DFT results

an extra carbon atom in an interstitial position near the SiO2/SiC(1-100) boundary (4H polytype) (interface 2, 5.1 Å inside the a-SiO2, the +2 charge state binding to 1 O and 1 Si, the -2 state to 1 O and 2 Si) was studied in DFT-r2SCAN (remark: one site in one model; one charge is only metastable; includes a wider rearrangement of the stack; its depth differs with its charge; the same calculation in HSE06 missed its lab check), where its thermodynamic charge-state transition energy (0/-1) measured from the valence band top of 4H-SiC equals 3.03 eV.